{"compound": "TiGa2", "space_group": "I41/amd", "method": "r2SCAN", "minimum Ga–Ga interatomic distance [angstrom]": 2.63, "Ti–Ga nearest-neighbor distance [angstrom]": 2.68}
{"compound": "V2CTe2", "space_group": "R-3m", "method": "r2SCAN+rVV10", "L* (CIELAB colour)": 72, "color coordinate a*": 12, "yellowness (b*)": -4, "CIELAB chroma": 13}
{"compound": "Mg12Ga6Sn", "space_group": "R-3", "method": "r2SCAN", "total DOS at the Fermi energy calculated with SOC [per eV per atom]": 0.35}
{"compound": "monoclinic CoPd2F9", "space_group": "C2, #5", "method": "r2SCAN+U", "conduction-band effective mass at 17° from [101] [m₀]": 0.84, "electron effective mass along [010] [m₀]": 1.7, "conduction-band effective mass at 7° from [10−1] [m₀]": 20}
{"compound": "hexagonal ScCu2Zn9", "space_group": "P6/mmm, #191", "method": "r2SCAN", "net magnetic moment μ [μ_B/atom]": 0.02}
{"compound": "rhombohedral Mn2Rh4GaGe", "space_group": "R-3m, #166", "method": "r2SCAN", "d ln μ/d ln V of the magnetic moment μ": 0.25, "bulk modulus of elasticity [GPa]": 204}
{"compound": "AgB3O5", "space_group": "Pna21", "method": "r2SCAN + spin-orbit coupling", "valence-band spin splitting Δ_v [meV]": 0.00, "spin-orbit-induced spin splitting in the conduction band [meV]": 0.00}
{"compound": "orthorhombic Ba4AuSe3", "space_group": "Pmmm, #47", "method": "r2SCAN+rVV10", "Ba-5d N(E_F) per eV per Ba atom": 0.72, "Au-5d N(E_F) per eV per Au atom": 0.027, "Se-4p N(E_F) per eV per Se atom": 0.056}
{"compound": "rhombohedral Sr3SmRhO6", "space_group": "R-3c, #167", "method": "HSE06", "remark": "4f levels left out", "computed E_g (direct) [eV]": 4.01}
{"compound": "cubic SrNi3Pd4O12", "space_group": "Im-3, #204", "method": "r2SCAN+U", "imaginary part of the interband dielectric function at 3 eV": 11, "imaginary part of the interband dielectric function at 5 eV": 5.1}
{"compound": "BaCaSn", "space_group": "Pnma", "method": "r2SCAN", "elastic modulus c11 [GPa]": 53.7, "elastic modulus c12 [GPa]": 16.1, "elastic modulus c13 [GPa]": 17.3, "elastic modulus c22 [GPa]": 57.5, "elastic modulus c23 [GPa]": 22.8, "elastic modulus c33 [GPa]": 44.4}
{"compound": "rhombohedral Sc2CrHfS6", "space_group": "R3, #146", "method": "r2SCAN", "mean Sc Bader volume [Å³]": 10.2, "mean Cr Bader volume [Å³]": 11.3, "mean Hf Bader volume [Å³]": 12.4, "mean S Bader volume [Å³]": 26.9}